Simulation summary

Q: What does r2SCAN ΔSCF on r2SCAN+rVV10 geometries give for a C atom (bonded to H, O and C) of intact adsorbed butanal on dehydrated amorphous SiO$_2$ surface exposing strained silicon atoms and bearing 1.4 free OH groups per square nanometer (θ = 0.69 nm⁻²) (remark: not checked against measurements; one small patch, and a learned potential made the glass; the surface is metastable, as it has a lower form; at best metastable, as a reacted form is lower; less sure, as electrons probably drifted into a level that the hole pulls down)?
A: The core-level C 1s binding-energy shift (relative to C bonded to H, O and C in gaseous butanal) is 0.84 eV and the final-state (screening) part of the C 1s shift (relative to C bonded to H, O and C in gaseous butanal) is -2.04 eV.